Computed values

Within HSE06, a defect pair of silicon-site boron and nitrogen on the oxygen site (BSi–NO) in sinoite (disilicon dinitride oxide) (charge -1, spin 1/2, about C1 symmetry, nucleus: B with 4 N at 1.51 to 1.60 Å, part of the defect, 1.51 Å from the atom with the most spin) (remark: in a test radical the isotropic part was over 25% off the all-electron value) is found to have a ¹¹B Fermi contact term A_iso of -23.1 MHz and a b(¹¹B) (A∥ = a + 2b) of 3.02 MHz.